First-principles data

cubic cobalt disilicide (CoSi2) (No. 225), aluminum diffusion by exchange with a vacancy, replacing silicon, with a silicon-site vacancy as its partner
functional: optB86b-vdW on r2SCAN geometries
remark: the same calculation in r2SCAN missed its lab check; a structure wasn't relaxed in its final electronic state; a saddle isn't fully relaxed; an upper bound
Q at fixed vacancy concentration: 1.61 eV

RuAl (Pm-3m), Sn migration by the vacancy mechanism, on Ru's site, paired with a vacancy of Ru
functional: r²SCAN
remark: this method missed its lab check; may not be converged with the cell's size; an upper bound
Q at fixed vacancy concentration: 2.18 eV